First-principles data

| crystal | symmetry | system | functional | remark | result |
|---|---|---|---|---|---|
| Heusler ZrNi2Ga (110) surface | Fm-3m, no. 225 | 4.3 Å thick film | r2SCAN+SOC | - | DOS near E_F (about ±0.2 eV) 0.936 states/eV per atom |
| Ni3Sn2 (10-11) surface | R-3m, no. 166 | 4.4 Å thick film | DFT-HSE06 | - | WF 4.47 eV |
| SiSbSe3 | - | neutral Se-on-Si antisite in a sheet, supercell size: 30 atoms, reference: pure elements | DFT-HSE06 | doubtful: it includes the strain energy of another functional's geometry | ΔE_f 2.11 eV |
| stannite Cu2HgSnS4 | - | Al on the Cu site, site fraction 1/8 | DFT (LDA) | doubtful: it includes the strain energy of another functional's geometry | substitutional energy -0.10 eV |